Simulation summary

| crystal | case | functional | remark | surface segregation energy of a substitutional solute from bulk MoSi2 onto the MoSi2 fracture surface (< 0 when bound) [eV] |
|---|---|---|---|---|
| Al_Si substitution at the coincidence-site-lattice interface between tetragonal MoSi2(110) and a graphene bilayer | solute coverage of one atom per 0.71 nm², surface unit cells matched 4:13, relative rotation 13.9°, 2.1% and 1.8% strain on graphene | r²SCAN+rVV10 | not checked against measurements; an idealized interface, with no sites tried inside the graphene | -0.27 |